First-principles data

hexagonal MoFe₃ (P6₃/mmc), neutral vacant Mo site (VMo), 24-atom host supercell by DFT (PBEsol) → mean outward shift of the defect site's first shell of neighbours -0.067 Å, largest shift of a host atom 0.092 Å